{"formula": "ScAlO3", "sg": "R-3", "case": "R3 order with 57% unlike pairs", "xc": "SevenNet-l3i5+D3(BJ) (machine-learned potential)", "ΔE relative to the R3c configuration [meV per atom]": 21.69}
{"formula": "LiTaO3", "sg": "R-3", "case": "R3 order with 57% unlike pairs", "xc": "PBEsol", "remark": "doubtful: it includes the strain energy of another functional's geometry", "ΔE relative to the R3c configuration [meV per atom]": 173.3}
{"formula": "LiBiO3", "sg": "R-3", "xc": "PBEsol", "ΔE relative to the R3c configuration [meV per atom]": 29.92}
{"formula": "LiNbO3", "sg": "R3", "case": "R3 order with 43% unlike pairs", "xc": "PBEsol", "ΔE relative to the R3c configuration [meV per atom]": 145.7}